We ran optB88-vdW//r2SCAN+rVV10 on bis(diethylamino)silane adsorbed on a full inhibitor layer of butanethiol (bound by BuSH → C4H9S* + ½ H2; 6.1 per nm²) on clean (110) surface of tungsten (1.48 nm² supercell) (remark: not checked against measurements) and found that its E<sub>ads</sub> of the molecule (negative = bound) is -0.66 eV. When bis(cyclopentadienyl)dimethylhafnium adsorbed on a full inhibitor layer of butanal (bound by butanal → C4H7O* + ½ H2; 3.8 per nm²) on clean (0001) surface of ruthenium (1.57 nm² supercell) is calculated with optB88-vdW//r2SCAN+rVV10 (remark: not checked against measurements), the E<sub>ads</sub> of the molecule (negative = bound) is -0.86 eV. When MoO2Cl2 adsorbed on a full inhibitor layer of (dimethylamino)dimethyl(3,3,3-trifluoropropyl)silane (bound by SiMe2(C2H4CF3)(NMe2) + H* → SiC5H10F3* + C2H7N; 2.1 per nm²), less one molecule per cell, on a-SiO<sub>2</sub> with a surface OH coverage of 4.1 per nm² (1.45 nm² supercell) is calculated with ωB97M-V//r2SCAN+rVV10 (remark: not checked against measurements; one patch of a glass that a learned potential made; the slab has a lower form), the E<sub>ads</sub> of the molecule (negative = bound) is -0.79 eV. When dicobalt hexacarbonyl tert-butylacetylene adsorbed on a full inhibitor layer of butanethiol (bound by BuSH → C4H9S* + ½ H2; 5.6 per nm²) on pristine (100) surface of TiN (1.78 nm² supercell) is calculated with r2SCAN+rVV10 (remark: not checked against measurements; its electronic state is in doubt; the reference layer relaxed to a lower form), the E<sub>ads</sub> of the molecule (negative = bound) is -0.59 eV. When (cyclopentadienyl)trimethoxohafnium adsorbed on a full inhibitor layer of aniline (bound by aniline + OH* → C6H6N* + H2O; 4.2 per nm²), less one molecule per cell, on a-HfO<sub>2</sub> with a surface OH coverage of 6.7 per nm² (1.19 nm² supercell) is calculated with optB88-vdW//r2SCAN+rVV10 (remark: not checked against measurements; it binds more strongly between the inhibitors; one patch of a glass that a learned potential made), the E<sub>ads</sub> of the molecule (negative = bound) is -1.21 eV. We ran optB88-vdW//r2SCAN+rVV10 on tricarbonyl(1,3-cyclohexadiene)ruthenium adsorbed on a full inhibitor layer of aniline (bound by aniline → C6H6N* + ½ H2; 5.4 per nm²), less one molecule per cell, on bare Cu(111) (1.48 nm² cell) (remark: not checked against measurements) and found that its E<sub>ads</sub> of the molecule (negative = bound) is -0.66 eV.